Computed values

Calculations on In6GaAlN8 (indium gallium aluminum nitride) in P3m1 (uniaxial [0001] strain of -4.5%, laterally clamped) with GGA-PBEsol yield an average distance from each atom to its closest neighbor of 1.975 Å, a shortest In–neighbor distance in the first coordination shell of 2.093 Å and a longest In–X distance (X = first-shell neighbor) of 2.142 Å.

Calculations on cinnabar-type HgTe with GGA-PBE yield an average distance from each atom to its closest neighbor of 2.751 Å, a lattice constant a of 4.725 Å, a length of lattice vector c of 10.39 Å and a mean distance between the tellurium site and the 2 closest atoms of 2.751 Å.